crystal & space group & system & theory & remark & result & experiment \\
\hline
indium monoselenide & No. 92 & - & hybrid DFT (HSE06) & - & calculated Eg 2.3 eV & InSe (phase not stated): band gap 1.3 eV (300 K) \\
SiSbTe₃ & No. 8 & - & hybrid DFT (HSE06) & doubtful: it includes the strain energy of another functional's geometry & energy difference ΔE with respect to the Cm arrangement having 33% dissimilar-atom pairs -0.078 meV atom⁻¹ & - \\
Zn₂CoSe₂O₉ & No. 11 & - & DFT (r2SCAN) & - & net spin moment 0.2 μ_B/atom & - \\
In₃CuNd & No. 107 & - & DFT (r2SCAN) & - & average volume per atom 24 A^3/atom & - \\
RhMn & No. 221 & - & DFT (PBEsol) & doubtful: two programs disagree under PBEsol & R at 589 nm 56.01 %; real part of the complex refractive index at 589 nm 2.861; extinction coefficient k at 589 nm 3.332; extinction coefficient k at 193 nm 1.919 & - \\
Ag2CdGeSSe3 & Cm & - & LMBJ & - & electron band mass 0.19 m_0 & - \\
C10H8BrN3O2 & P21/m & - & HSE06+D3(BJ) & doubtful & electron band mass 8.05 m_0 & - \\
Ga₄InIrY & No. 123 & - & SG4 & doubtful: it includes the strain energy of another functional's geometry & formation energy from the elements -0.6 eV/atom & - \\
Cu₄BaAs₂ & No. 166 & - & hybrid DFT (HSE06) & - & calculated Eg 0.0 eV & - \\
Sc₈Te₃Se₉ & No. 5 & +4.5% biaxial strain in the (010) plane, other dimensions held & DFT (r2SCAN) & - & E_strain 33.07 meV atom⁻¹; average of the two in-plane principal stresses (tension taken as positive) 4.174 GPa & - \\
GaAs₃Sb₄Se₄Te₈ & No. 6 & - & PET-OMAD-S+D3(BJ) (machine-learned potential) & - & G_VRH 22.86 GPa; aggregate Young's modulus Y (VRH) 60.26 GPa; Poisson's ratio νH in the Hill approximation 0.318 & - \\
MnP-type palladium monosilicide & - & +0.75% uniaxial strain along [010] & DFT (r2SCAN) & - & near-Fermi-level density of states (DOS, window half-width ≈ 0.2 eV) 0.228 states/eV per atom; E_strain 0.286 meV atom⁻¹; σ (uniaxial, tension positive) 0.827 GPa & - \\
Ta₂PtTe₅Se & No. 8 & - & hybrid DFT (HSE06) & doubtful: it includes the strain energy of another functional's geometry & formation energy from the elements -0.5 eV/atom & - \\
Li2CrBr4 & C2/m & -0.8% biaxial strain in the (010) plane & DFT (PBEsol) & doubtful: the gap is so narrow that the bands may be inverted & harmonic mean of the directional hole effective masses 2.996 m_0 & - \\
NpAl3 & Pm-3m & +4.5% uniaxial strain along [110], other dimensions held & hybrid DFT (HSE06) & not the ground state; doubtful; without LO-TO splitting & highest-frequency Γ mode without LO–TO splitting 272 cm^-1 & - \\
Mn₅Mo₃ & No. 123 & - & PET-OMat-S (machine-learned potential) & - & formation energy from the elements 0.1 eV/atom & - \\
SnIrMn₂Sc₃Ge₂ & No. 38 & - & DFT (PBEsol) & - & average volume per atom 17 A^3/atom & - \\
CdGePSb & No. 9 & P1 order with 67% unlike pairs & hybrid DFT (HSE06) & - & calculated Eg 0.8 eV & - \\
Ge3SSe3Te2 & P3m1 & - & r²SCAN-L & - & calculated Eg 0.0 eV & - \\
sulfur & No. 15 & +3% shear strain between [010] and [001] & DFT (r2SCAN) & - & calculated lowest direct band-gap energy E_dir 2.314 eV & - \\
FeHf₂Si & No. 63 & - & DFT (PBEsol) & - & average volume per atom 16 A^3/atom & - \\
Al₄GaBP₆ & No. 156 & on the lattice of GaAl4BAs6 & LAK & - & calculated Eg 1.1 eV & - \\
Mg₄RbPAs₂ & No. 123 & - & DFT (PBEsol) & doubtful & direction-averaged optical dielectric constant 7.546; polarization-averaged long-wavelength refractive index 2.747 & - \\
C₁₆H₂₈CuN₂O₂ & No. 15 & -1.5% biaxial strain in the (100) plane & rVV10 & - & largest atomic spin magnetic moment 0.540 Bohr magnetons; E_strain -0.041 meV atom⁻¹; average of the two in-plane principal stresses (tension taken as positive) -0.185 GPa & - \\